Simulation summary

We ran r2SCAN+rVV10 on the reaction O-H* + LaCp3 → O-La(C5H5)2* + CpH (LaCp3 = tris(cyclopentadienyl)lanthanum) at a full inhibitor layer of butanethiol (bound by BuSH + OH* → C4H9S* + H2O; 3.3 per nm²) on amorphous HfO2 with 6.7 OH per nm² (1.19 nm² cell) (remark: not checked against measurements; one patch of a glass that a learned potential made; the inhibitors move aside, over an unknown barrier) and found that its apparent barrier (transition state vs. separated reactants) is 0.69 eV, its Ea from the adsorbed state is 1.88 eV, its ΔETS = ETS(with inhibitor) − ETS(without inhibitor), best site on each surface is 1.82 eV, its ΔE, separated reactants → adsorbed products is 0.38 eV and its ΔE_rxn (separated reactants → separated products) is 0.54 eV.